Computed values

| Compound | Case | Theory | Remark | Core-level Ga 2p3/2 binding-energy shift (relative to the substrate's own line) [eV] |
|---|---|---|---|---|
| OH-terminated β-Ga2O3(010) with 5.8 terminal and 5.8 bridging hydroxyls per nm² | surface Ga atom (bonded to 4 O, and to 2 O of the adsorbate; 1.9 Å below the adsorbate-free surface's top heavy atom) beside the adsorbed product of the step OH* + AcOH → OAc* + H2O, areal coverage of 0.73 per square nanometer | HSE06 ΔSCF on r2SCAN+rVV10 geometries | its lab check passed, but had no case like this; the product may have lower forms | 0.07 |